| formula | symmetry | case | theory | remark | result |
|---|---|---|---|---|---|
| decomposition of adsorbed COOH to adsorbed CO₂ and adsorbed H on the nitrogen-terminated (101̄1) face of ε-TaN | - | - | RPBE//rev-vdW-DF2 | - | activation barrier relative to the adsorbed reactant 0.49 eV |
| gaseous Ir(PH3) | - | name: (phosphine)iridium | B2GP-PLYP-D3(BJ)//ωB97X-D3(BJ) | not checked against measurements | IE_v 7.61 eV; adiabatic IE 7.49 eV; electron affinity (vertical) 0.54 eV |
| hydroxylated anatase TiO2(001), with 4.7 terminal OH per nm², after replacing 4.7 OH per nm² by Cl | - | 1.28 nm² cell | RPBE//r2SCAN+rVV10 | - | ΔE_vac vs. the unmodified surface (referenced to the potential deep in the slab) 0.80 eV |
| bare TiN(100) | - | bis(cyclopentadienyl)ruthenium adsorbed on a full inhibitor layer of aniline (bound by aniline → C6H6N* + ½ H2; 4.5 per nm²), 1.78 nm² cell | transition-state theory on rev-vdW-DF2//r2SCAN+rVV10 | not checked against measurements; its electronic state is in doubt; with estimated vibrations | activation energy of non-dissociative desorption at 250 °C (Arrhenius) 0.36 eV; log10 k_des (k_des in s⁻¹) for desorption of the intact molecule at 150 °C 11.9; log10 k_des (k_des in s⁻¹) for desorption of the intact molecule at 250 °C 12.8 |
| hexagonal zinc oxide (ZnO) | #186 | I_2 stacking fault on (0001), ε_∥ = −2% (biaxial, in-plane, tension positive) | PBEsol on r2SCAN geometries | not checked against measurements | fault energy per unit area 37.3 mJ/m² |
| a-InGaZnO₄ at a low density of 4.75 g/cm³ | - | O atom (bonded to 2 In and 1 Ga; to 3 In and 1 Ga without the defect; 3.37 Å from the defect) at an O vacancy (charge 0; the missing O was bonded to 2 In, 1 Ga and 1 Zn; nearest metals Zn at 1.8 Å, Ga at 1.9 Å, In at 2.6 Å, In at 2.6 Å and Ga at 3.3 Å) | DFT (r2SCAN) | such values missed their lab check; a learned potential made the glass | ¹⁷O NMR quadrupolar coupling parameter C_Q 2.13 MHz; η_Q 0.70 |
| AlMe2(OiPr) adsorbed on bare Ru(0001) | - | non-dissociative adsorption, θ = 0.99 nm⁻² | vdW-DF2 | at best metastable, as a reacted form is lower in r2SCAN+rVV10 | minimum O-Ru distance between adsorbate O and surface Ru 2.20 Å |
| NH₂/H-terminated Si(100)-(2×1) (one of each per dimer, all NH₂ on the same side of the dimer row) | - | C atom (in C2H4O2; bonded to 2 O and C, and to Si of the surface) of reacted acetic acid (inserted into a surface Si-Si bond), areal coverage of 0.85 per square nanometer | r2SCAN ΔSCF on r2SCAN+rVV10 geometries | other products may be lower | C 1s core ionization energy (relative to the vacuum level of the surface with no adsorbate, calibrated using one experimental peak) 291.35 eV |
| thorium at the coincidence-lattice interface between the (111) face of Ir and the (0001) face of Ti | - | one solute atom per 1.02 nm², with Ti strained 2.7% and 2.7% to fit a 16:13 surface-cell match at 13.9° rotation | DFT (r2SCAN) | not checked against measurements; an idealized interface, with no sites tried inside the Ti; the interface's composition is only metastable; a lower structure may exist; the conductor would break within itself first | energy change on moving the solute from a substitutional site in bulk iridium to the titanium fracture surface (negative if bound) -0.38 eV |
| amorphous In-Ga-Zn oxide (In:Ga:Zn = 1:3:6) | - | Zn atom (bonded to 5 O; to 4 O without the defect; 2.60 Å from the defect) at interstitial H (charge -1; as a hydroxyl; nearest metals Zn at 2.4 Å, Zn at 2.4 Å, Zn at 2.6 Å, Ga at 2.7 Å and Ga at 2.8 Å) | DFT (r2SCAN) | not checked against measurements; a learned potential made the glass; metals trap two of the electrons, and in HSE06 such forms are almost never as stable as charge +1; includes a lasting rearrangement of the glass; without the cell's charged background, about 0.2 eV higher per unit of positive charge; with the core hole its sign may differ | initial-state Zn 1s core-level binding energy shift relative to the Zn average in the defect-free film -0.13 eV; initial-state contribution to the Zn 1s binding energy shift, referenced to the same atom with no defect present -0.74 eV |
| Cu | Fm-3m | N migration by the interstitial mechanism, at the highest saddle for diffusion in three dimensions, N next to 4 Cu | DFT (r2SCAN) | - | Bader charge on N -1.01 e; V_Bader(N) 8.9 Å³ |
| the aqueous cleavage of the Si-O bond of Si(OSiH3)3-OH (a cluster model of SiO2) by F⁻ | - | 3 further explicit waters, etchant at 1 mol/L, associative path | ωB97M-V/C-PCM//B3LYP-D4 | this method missed its lab check; the change with temperature is unreliable | log10 of the pseudo-first-order Eyring rate constant per bond in s⁻¹ at 80 °C and 1 mol/L etchant -2.8 |
| clean (2×1)-reconstructed Si₀.₂₅Ge₀.₇₅(001) under −3.0% epitaxial strain, matched to Si | - | reaction Si2H6(g) → Si2H5* + H* (dissociative adsorption) at the two atoms of one dimer (bare Si and bare Si), 2.36 nm² supercell | r2SCAN+rVV10 | this method missed its lab check on barriers; one random arrangement of the alloy | activation barrier from the adsorbed state 0.27 eV; E_TS − E(separated reactants) -0.37 eV; reverse barrier height E_b,rev 2.13 eV; overall kinetic barrier (largest cumulative energy climb between any state and a later one) 0.27 eV |
| Al | Fm-3m | cleavage through a sheet of Ag on Al sites in the (111) plane, 3.63 Ag per nm² or 1 per 4 primitive cells of the plane, neutral cell, cut between atomic planes 2.30 Å apart | r2SCAN+rVV10 on r2SCAN geometries | the same calculation in r2SCAN missed its lab check | change in relaxed work of separation per Ag atom (bulk-to-surface segregation energy, negative if embrittling) -0.27 eV; change in relaxed work of separation ΔW_sep/W_sep,0 relative to the pure crystal -7.2 % |
| bare (110) face of tungsten | - | tetrakis(tert-butoxo)hafnium adsorbed on a full inhibitor layer of trimethoxy(propyl)silane (bound by Si(nPr)(OMe)3 → SiC5H13O2* + CH2O* + ½ H2; 2.0 per nm²), 1.48 nm² supercell, gas pressure 10 Pa | transition-state theory on optB88-vdW//r2SCAN+rVV10 | not checked against measurements; with estimated vibrations | log10 of the fractional coverage of physisorbed or chemisorbed intact molecules in equilibrium with the gas at 250 °C, not counting reactions -4.3 |
| dissociative electron attachment to gas-phase CFClI yielding Cl⁻ and CFI | - | - | r2SCAN-D4//ωB97X-D3(BJ) | not checked against measurements | thermochemical threshold at 0 K -0.65 eV |
| gas-phase reaction InHI₂⁻ → InHI + I⁻ | - | - | ωB97M-V//ωB97X-D3(BJ) | not checked against measurements | energy change on dissociation at 0 K 1.68 eV |
| gas-phase EI fragmentation pathway TeOBr + e⁻ → TeO + Br⁺ + 2e⁻ | - | - | PBE0-D3(BJ)//ωB97X-D3(BJ) | not checked against measurements | thermochemical threshold at 0 K 13.89 eV |
| cubic nickel monoaluminide (NiAl) | #221 | free-standing (111) nanofilm (thickness 1.07 nm), 13 atomic planes, Al termination on each side, ordered H adsorption on the top surface at 7.1 atoms nm⁻², [101̄] transport at 300 K | PBEsol on rescaled r2SCAN geometries | not checked against measurements | width-normalized ballistic conductance 10.6 G₀/nm; ballistic conductance normalised to cross-sectional area 0.766 ×10¹⁵ S/m²; ballistic conductance per area normalized to the bulk value 0.743; conductivity relative to bulk at the same constant relaxation time 0.551; ballistic conductance normalized to the clean-film value in the same crystallographic direction 1.12 |
| Rh | Fm-3m | free-standing 3.04 nm thick (100) film, 16 atomic layers | RPBE on rescaled r2SCAN geometries | - | N(E_F) 1.49 states/(eV atom) |
| zinc-blende Si₀.₅Ge₀.₅ | - | substitutional Cu impurity at the Si site, ordered alloy, ground-state structure in each charge state | DD-r2SCAN | the spin is unsure; not checked against measurements | V_rel (q = -1, E_F = VBM) -2.3 Å³; relaxation volume in charge state -1 with the Fermi level at the conduction band minimum 0.4 Å³; (dE_f/dε_∥)_min over orientations, (001) biaxial strain, tension positive, q = -1, E_F = E_VBM -121 meV/%; (dE_f/dε_∥)_max over orientations, (001) biaxial strain, tension positive, q = -1, E_F = E_VBM 85 meV/%; strain derivative of the defect formation energy for uniaxial stress along [110] (tensile strain positive), charge state -1, E_F at the VBM, minimum over defect orientations -59 meV/%; maximum strain derivative of the defect formation energy over orientations, uniaxial tension along [110], charge state -1, Fermi level at the VBM 41 meV/% |
| gas-phase dissociation TiMe⁺ → Ti + CH3⁺ | - | - | ωB97M-V//ωB97X-D3(BJ) | not checked against measurements; a ground state's spin is unsure | energy change on dissociation at 0 K 5.58 eV |
| ZnO (P63mc) with Zr on 6.25% of the Zn sites (2.6×10²¹ cm⁻³) | - | periodic array of neutral dopants, at the undoped r2SCAN lattice, no spin-orbit coupling | HSE06 on r2SCAN geometries | not checked against measurements | Fermi level relative to the conduction band minimum 2.488 eV |
| tetragonal copper dialuminide (CuAl₂) | #140 | (111) face, outer planes as cut: Cu2/Al/Al2/Al at depths of 0.0/0.2/0.8/1.4 Å, axes: 6.0 × 6.0 × 4.9 Å | r2SCAN+rVV10//rev-vdW-DF2 | not checked against measurements; in this method the crystal is unstable against its neighbouring phases | surface formation energy (at mid-range chemical potentials) 1.77 J/m² |